Formula & Theory & Remark & lg(k_fwd/s⁻¹) at 200 °C & lg(k_fwd/s⁻¹) at 300 °C & lg(k_fwd/s⁻¹) at 400 °C & log10 of the reverse reaction rate per site in s⁻¹ at unit coverages and 300 °C & log₁₀ of the surface reaction probability per collision from the gas phase at 300 °C \\
\hline
elementary step CH₃F* + * → CH₃* + F* on θ-CuAl₂(001) with Al termination & harmonic transition-state theory on r²SCAN+rVV10//rev-vdW-DF2 & the same calculation in rev-vdW-DF2 missed its lab check on barriers; a structure isn't fully relaxed & 9.0 & 9.7 & 10.1 & -12.0 & -2.4 \\